Calculated properties

compound, symmetry, system, functional, result
Ag4Ca3Si3, #123, -, r2SCAN meta-GGA, net moment 0.00 μB/atom
PdB3, #2, -, r2SCAN meta-GGA, volume 9.3 Å³/atom
Mn2Co3NiSi3, P63/mcm, -, r2SCAN meta-GGA, gain of a spin spiral over the lowest collinear order 0.0 meV per magnetic atom; twist of the spin spiral 0 ° per nm; angle from collinear of the spiral's nearest spins that turn 0.00 °
BiZn2Au, #11, -, r2SCAN+rVV10, volume 20.1 Å³/atom
Co3Ni4, I4/mmm, element: Co, "r2SCAN, initial state alone", mean initial-state estimate of the Co 2p3/2 binding energy 779.14 eV; range of the initial-state estimates of Co 2p3/2 over the sites 0.01 eV
ThTe2 (thorium ditelluride), #164, -, r2SCAN+rVV10, bulk modulus 21 GPa
CoPd7Ga4, Pm, -, r2SCAN meta-GGA, density 10.43 g/cm³; energy above competing phases 47 meV/atom; cohesive energy 4.28 eV/atom; states at Fermi level 0.35 per eV per atom
α-manganous sulfate, -, -, "r2SCAN+U, by a search for non-collinear orders", net moment with spins free to turn 0.00 μB per formula unit
Fe3Sr2O6Se, #121, -, HSE06 hybrid DFT, net moment 0.00 μB/atom
V6Si4O13F2, #2, -, r2SCAN+rVV10, computed band gap 2.05 eV
ZrSe2 (zirconium(IV) selenide), #59, -, r2SCAN+rVV10, energy of formation -1.44 eV/atom
RuFe, #221, (110)-oriented surface, r2SCAN meta-GGA, surface energy 2.60 J/m2